Computed values

| formula | symmetry | case | method | result |
|---|---|---|---|---|
| Na2SiO3 | Cmc21 | +1% biaxial strain in the (010) plane | DFT-PBEsol | distance from O to its farthest first-shell neighbor 1.695 angstrom; lattice strain perpendicular to the (010) planes -0.817 % |
| strontium zirconium hafnium oxide (Sr<sub>2</sub>ZrHfO<sub>6</sub>) | Amm2, no. 38 | - | DFT-PBE | distance from O to its farthest first-shell neighbor 2.121 angstrom |
| SnGeSi<sub>2</sub>O<sub>8</sub> | Imm2, no. 44 | - | DFT-PBEsol | distance from O to its farthest first-shell neighbor 2.015 angstrom |
| In8GeSiO16 | P-1 | at 4 GPa | DFT-PBEsol | distance from O to its farthest first-shell neighbor 2.292 angstrom; relative volume variation -4.664 % |